Computed values

According to MACE-MPA-0 (machine-learned potential), Bi4O4TeSe (Cmmm) has a volume per atom of 19.8 Å³/atom.
At the LDA level, BiYSSe2 (R3m) shows a formation energy from the elements of -1.20 eV/atom.
According to HSE06@PBE, the (001) surface of monoclinic HfO2 (P21/c) (10.6 Å film) has a conduction band minimum below the vacuum level of 2.35 eV. In the lab, HfO2 (phase not stated) shows an electron affinity of 2.7 eV.
At the SevenNet-0+D3(BJ) (machine-learned potential) level, Ti3ZrS7O (Cm) shows a highest phonon frequency at q = 0 for the cell used in the calculation of 705.4 cm^-1.
At the LDA level, a neutral S monovacancy (site 2 of 6) in NbTaPdS6 (Cm) (27-atom cell, from the pure elements) (remark: doubtful: it includes the strain energy of another functional's geometry) shows an E_f of 3.05 eV.
According to PBE, Si3GeC4 (P-43m) has a K0 of 202 GPa.
According to PBE+D3, the chalcopyrite InCuSe2 (1 1 0) surface (I-42d) (8.3 Å film) has a conduction band minimum below the vacuum level of 4.41 eV. In experiments on InCuSe2 (I-42d), the electron affinity is 4.58 eV.
According to RPBE, Bi substituting for Te (site 1 of 3) in Ge4STe3 (Pm) (16.7% Bi) has a calculated energy separation between the highest filled and lowest empty states of 0.000 eV.